DFT results

Q: What does HSE give for Sr on Hf's site next to Ta on Hf's site in monoclinic HfO2 [P21/c] (charge -2, spin 1/2, about C1 symmetry, nucleus: Hf with 7 O at 2.07 to 2.26 Å, 3.41 Å from the atom with the most spin)?
A: The net spin on the atom (in its Voronoi cell) is 0.009 electrons and the net d spin on the atom (in its PAW sphere) is 0.009 electrons.